[r2SCAN on r2SCAN+rVV10 geometries] substrate-free Hf0.5Zr0.5O2 film with a thickness of 6 cation layers, cut parallel to the (100) plane of the polar Pca21 crystal, spontaneous polarization along c, alternate-plane Hf/Zr ordering, 1×2 surface cell, unterminated, 2 Dy_Hf and 1 V_O in a 51 Å² cell, dopants in the central cation layers (remark: not checked against measurements; the doped film is only metastable; includes a rearrangement of a face): incorporation energy per Dy dopant from C-type Dy2O3, with monoclinic HfO2 as by-product = 0.599 eV per Dy
[PBEsol on r2SCAN+rVV10 geometries] substrate-free ZrO2 film with a thickness of 6 cation layers, cut parallel to the (001) plane of the polar Pca21 crystal, polar c axis, 1×2 cell, 2 OH⁻ on the P+ face and 2 H⁺ on the P− face, 2 Dy_Zr + 1 V_O per 53 Å² cell, Dy in the outermost cation layer of the P+ face (remark: not checked against measurements; includes a lasting rearrangement of the host): incorporation energy per Dy dopant from C-type Dy2O3, with monoclinic ZrO2 as by-product = -0.216 eV per Dy